First-principles data

Within PBEsol on HSE06 geometries, interstitial O (charge -2; 0.8 Å into the amorphous InGa3Zn2O8 from the interface; nearest its centre are O at 0.0 Å, Al at 1.8 Å and Ga at 2.0 Å) in a stack of non-crystalline Al2O3 layer over a non-crystalline InGa3Zn2O8 underlayer (remark: atoms' shifts narrowly missed their lab check; one small model of the interface; includes a wider rearrangement of the stack; atoms move off their sites) is found to have a change in initial-state Al 2p binding energy caused by the defect at one atom 1.8 Å from its centre of -0.21 eV, an initial-state Ga 2p BE shift due to the defect for the atom with the lower of 2 distinct values 2.0 Å from its center of -0.71 eV, a change in Ga 2p binding energy on introducing the defect (initial-state model, single atom, higher in value of 2 kinds of site 2.0 Å from the defect centre) of -0.30 eV, a change in initial-state O 1s binding energy caused by the defect at one atom 2.6 Å from its centre of -0.48 eV, a change in initial-state O 1s binding energy caused by the defect at one atom 2.7 Å from its centre of -0.44 eV and an initial-state O 1s BE shift due to the defect for the atom with the lower of 2 distinct values 2.8 Å from its center of -0.34 eV. An O vacancy with added N (charge -1; 1.8 Å into the amorphous Al2O3 from the interface; nearest its centre are N at 0.0 Å, Al at 1.8 Å and Al at 1.8 Å) in a stack of non-crystalline Al2O3 layer over a non-crystalline InGaZnO4 underlayer was studied in PBEsol on HSE06 geometries (remark: atoms' shifts narrowly missed their lab check; one small model of the interface), where its change in initial-state Al 2p binding energy caused by the defect at one atom 3.4 Å from its centre equals -0.38 eV and its change in initial-state O 1s binding energy caused by the defect at one atom 3.6 Å from its centre equals -0.63 eV.